Computed values

YTaC2 (R-3m)
functional: DFT-r2SCAN
bulk modulus B_0: 221 GPa

AlMoO3 (C2/c)
functional: r2SCAN+U
bulk modulus B_0: 163 GPa

NaGdTiO4 (Pbcm)
functional: DFT-r2SCAN
bulk modulus B_0: 118 GPa

La2Zr2O5S2 (I4/mmm)
functional: DFT-r2SCAN
bulk modulus B_0: 128 GPa

C15 ScIr2
functional: DFT-r2SCAN
bulk modulus B_0: 236 GPa

Cu2NiO2 (C2/c)
functional: DFT-r2SCAN
bulk modulus B_0: 83 GPa

Tl2Cu2SnTe4 (Fmm2)
functional: r2SCAN+rVV10
bulk modulus B_0: 33 GPa

Ca2NdTaO6 (P2_1)
functional: DFT-r2SCAN
bulk modulus B_0: 141 GPa

MgAgIn2 (P4/mmm)
functional: DFT-r2SCAN
bulk modulus B_0: 58 GPa

La2NiN (Cmcm)
functional: DFT-r2SCAN
bulk modulus B_0: 82 GPa

Bi2O2(SO3) (Pc)
functional: DFT-r2SCAN
bulk modulus B_0: 30 GPa

dimorphite (As4S3) (Pnma)
functional: r2SCAN+rVV10
bulk modulus B_0: 11 GPa
experimental value: bulk modulus 17 GPa (dimorphite, isothermal, static compression)

Na2SO4 (Fd-3m)
functional: DFT-r2SCAN
bulk modulus B_0: 68 GPa
experimental value: Na2SO4 (thenardite, Fddd): bulk modulus 43.4 GPa (single crystal, 298 K, adiabatic)

SrRh2As2 (I4/mmm)
functional: DFT-r2SCAN
bulk modulus B_0: 85 GPa

Cs2AgSbBr6 double perovskite (Fm-3m)
functional: r2SCAN+rVV10
bulk modulus B_0: 29 GPa

LaAuAl (Pnma)
functional: DFT-r2SCAN
bulk modulus B_0: 67 GPa